At the r²SCAN+rVV10 level, a surface N atom (bonded to 5 Ti, and to Mo of the adsorbate; level with the adsorbate-free surface's top heavy atom) beside the adsorbed product of the step MoO2Cl2 → MoO2Cl* + Cl* on bare, unpassivated (100) TiN (θ = 0.86 nm⁻²) (remark: the product may have lower forms) shows a minimum N–Ti bond length of 2.08 Å, a largest bonded N–Ti distance of 2.25 Å and a surface–adsorbate N–Mo bond length of 2.08 Å.
According to harmonic transition-state theory on optB88-vdW//rev-vdW-DF2, HCOO* dissociation to HCO* + O* at the (111) surface of molybdenum (remark: the same calculation in rev-vdW-DF2 missed its lab check on barriers) has a base-10 logarithm of the forward reaction rate constant in s⁻¹ at 200 °C of 5.7, a base-10 logarithm of the forward reaction rate constant in s⁻¹ at 300 °C of 7.0, a base-10 logarithm of the forward reaction rate constant in s⁻¹ at 400 °C of 7.8 and a log10(k_rev/s⁻¹) at 300 °C, per site at unit coverages of 3.9.
According to RPBE, coherently strained V on Pt(111) (remark: the same calculation in r2SCAN+rVV10 missed its lab check on wetting) has a film growth energy per atom for ML 1 with unstrained bulk metal as the reference (negative sign = wetting) of 0.05 eV, a per-atom energy of added monolayer 2 with the unstrained bulk metal as zero of -0.19 eV, a per-atom energy of added monolayer 3 with the unstrained bulk metal as zero of 0.07 eV, an excess surface energy of the monolayer-covered substrate over the bare substrate, bulk-metal reference of 0.12 J/m2, a per-atom atomization energy of the first adsorbed monolayer, to free atoms and the bare substrate of 4.78 eV and a burial energy per atom of the first monolayer, below the substrate's top layer of -1.48 eV.
According to r²SCAN+rVV10, silicon-doped HfO₂, monoclinic P21/c polymorph, 6.25% cation-site doping (lattice-matched to the polar phase's (111) plane under +3% biaxial strain, own minimum-energy orientation, cation disorder from a single Hf₃₀Si₂O₆₄ SQS) has a cell volume normalised by the number of cation sites of 33.43 Å^3 and a (σxx + σyy)/2 with z along the plane normal, tensile positive of 0.3 GPa.